DFT results

Calculations on MgO:Be (rock salt, 2 Be_Mg in 16 f.u.) (lowest arrangement found, stress-free, space group Cc) with r²SCAN+rVV10 (remark: not checked against measurements) yield an effective coordination number (ECoN) of Be of 3, a maximum Be displacement from the ideal position of 0.65 Å and a maximum O displacement from the ideal position of 0.21 Å.